First-principles data

r²SCAN run on amorphous InGaZnO4, Ga atom (bonded to 4 O; 3.29 Å from the defect) at an O vacancy (charge 0; the missing O was bonded to 2 In, 1 Ga and 1 Zn; nearest metals In at 1.8 Å, Zn at 1.9 Å, Ga at 2.2 Å, In at 2.7 Å and Zn at 3.2 Å) (remark: such values missed their lab check; a learned potential made the glass) finished: ⁷¹Ga quadrupolar coupling constant C_Q = 21.0 MHz, quadrupolar asymmetry parameter η_Q = 0.26